With r²SCAN, we obtain for ordered MgIn₀.₅Al₀.₅ [Pmmm, no. 47] an interband contribution to ε_2 at 0.5 eV of 51, an interband contribution to ε_2 at 0.75 eV of 18, an interband contribution to ε_2 at 1 eV of 13, an interband contribution to ε_2 at 1.25 eV of 25, an interband contribution to ε_2 at 1.5 eV of 39 and an interband contribution to ε_2 at 2 eV of 30. Calculations on La₃RhPd₂ [Cmmm, no. 65] with r²SCAN yield an interband contribution to ε_2 at 0.5 eV of 16, an interband contribution to ε_2 at 0.75 eV of 6.9, an interband contribution to ε_2 at 1 eV of 11, an interband contribution to ε_2 at 1.25 eV of 17, an interband contribution to ε_2 at 1.5 eV of 20 and an interband contribution to ε_2 at 2 eV of 20. With r²SCAN, we obtain for CaYCo₄Ge₄ [P4/mmm, no. 123] an interband contribution to ε_2 at 3 eV of 12 and an interband contribution to ε_2 at 5 eV of 7.4. Calculations on Ru₅Rh [Amm2, no. 38] with r²SCAN yield an interband contribution to ε_2 at 0.5 eV of 151, an interband contribution to ε_2 at 0.75 eV of 71, an interband contribution to ε_2 at 1 eV of 53, an interband contribution to ε_2 at 1.25 eV of 45, an interband contribution to ε_2 at 1.5 eV of 47 and an interband contribution to ε_2 at 2 eV of 53. With r²SCAN, we obtain for Sc₂RuCu [P4/mmm, no. 123] an interband contribution to ε_2 at 0.5 eV of 39, an interband contribution to ε_2 at 0.75 eV of 27, an interband contribution to ε_2 at 1 eV of 15, an interband contribution to ε_2 at 1.25 eV of 17, an interband contribution to ε_2 at 1.5 eV of 18 and an interband contribution to ε_2 at 2 eV of 16. Calculations on YAg₂Zn₁₀ [Fmmm, no. 69] with r²SCAN yield an interband contribution to ε_2 at 0.5 eV of 111, an interband contribution to ε_2 at 0.75 eV of 76, an interband contribution to ε_2 at 1 eV of 45, an interband contribution to ε_2 at 1.25 eV of 31, an interband contribution to ε_2 at 1.5 eV of 23 and an interband contribution to ε_2 at 2 eV of 18. With r²SCAN, we obtain for Sr2PdAu3 [Pmm2] an interband contribution to ε_2 at 3 eV of 10 and an interband contribution to ε_2 at 5 eV of 4.4. Calculations on SrNi₂Pt [R-3m, no. 166] with r²SCAN yield an interband contribution to ε_2 at 0.5 eV of 39, an interband contribution to ε_2 at 0.75 eV of 62, an interband contribution to ε_2 at 1 eV of 32, an interband contribution to ε_2 at 1.25 eV of 24, an interband contribution to ε_2 at 1.5 eV of 16 and an interband contribution to ε_2 at 2 eV of 11. With r²SCAN, we obtain for Ti₂Rh₃In₂ [R-3m, no. 166] an interband contribution to ε_2 at 3 eV of 24 and an interband contribution to ε_2 at 5 eV of 9.2. Calculations on Y₂Rh₃Sn₅ [Cmc2₁, no. 36] with r²SCAN yield an interband contribution to ε_2 at 3 eV of 14 and an interband contribution to ε_2 at 5 eV of 11. With r²SCAN, we obtain for Th₈In [I4/mmm, no. 139] an interband contribution to ε_2 at 3 eV of 10 and an interband contribution to ε_2 at 5 eV of 5.8. Calculations on LaScZnAl [F-43m, no. 216] with r²SCAN yield an interband contribution to ε_2 at 0.5 eV of 38, an interband contribution to ε_2 at 0.75 eV of 23, an interband contribution to ε_2 at 1 eV of 28, an interband contribution to ε_2 at 1.25 eV of 26, an interband contribution to ε_2 at 1.5 eV of 28 and an interband contribution to ε_2 at 2 eV of 23. Calculations on PdPtIn [P21/m] with r²SCAN yield an interband contribution to ε_2 at 3 eV of 9.1 and an interband contribution to ε_2 at 5 eV of 6.0. With r²SCAN, we obtain for MgZr4Co5 [P4/mmm] an interband contribution to ε_2 at 0.5 eV of 50, an interband contribution to ε_2 at 0.75 eV of 40, an interband contribution to ε_2 at 1 eV of 21, an interband contribution to ε_2 at 1.25 eV of 19, an interband contribution to ε_2 at 1.5 eV of 20 and an interband contribution to ε_2 at 2 eV of 18. Calculations on Sc2Mg3Hf2 [Cmmm] with r²SCAN yield an interband contribution to ε_2 at 3 eV of 12 and an interband contribution to ε_2 at 5 eV of 4.1. Calculations on Zr₄InGeN₂ [P-6m2, no. 187] with r²SCAN yield an interband contribution to ε_2 at 0.5 eV of 57, an interband contribution to ε_2 at 0.75 eV of 50, an interband contribution to ε_2 at 1 eV of 36, an interband contribution to ε_2 at 1.25 eV of 28, an interband contribution to ε_2 at 1.5 eV of 19 and an interband contribution to ε_2 at 2 eV of 21. With r²SCAN, we obtain for Ti6MoGa [P-6m2] an interband contribution to ε_2 at 3 eV of 18 and an interband contribution to ε_2 at 5 eV of 7.6. With r²SCAN, we obtain for TiFeRuIr [F-43m] an interband contribution to ε_2 at 3 eV of 32 and an interband contribution to ε_2 at 5 eV of 10. Calculations on Gd2OsIrP2O2 [P-4m2] with r²SCAN yield an interband contribution to ε_2 at 3 eV of 8.4 and an interband contribution to ε_2 at 5 eV of 5.1. Calculations on TiCoNiIn [F-43m, no. 216] with r²SCAN yield an interband contribution to ε_2 at 3 eV of 22 and an interband contribution to ε_2 at 5 eV of 8.8. With r²SCAN, we obtain for NbPd2Pt2 [C2/m] an interband contribution to ε_2 at 3 eV of 26 and an interband contribution to ε_2 at 5 eV of 7.8. With r²SCAN, we obtain for Sr6Au5Sb [Immm] an interband contribution to ε_2 at 3 eV of 5.8 and an interband contribution to ε_2 at 5 eV of 4.7. Calculations on Y4Cu3Ag [Pmmm] with r²SCAN yield an interband contribution to ε_2 at 3 eV of 6.1 and an interband contribution to ε_2 at 5 eV of 7.6. With r²SCAN, we obtain for Ca₂PdPt₃Sb₄ [P-4m2, no. 115] an interband contribution to ε_2 at 3 eV of 9.7 and an interband contribution to ε_2 at 5 eV of 7.7.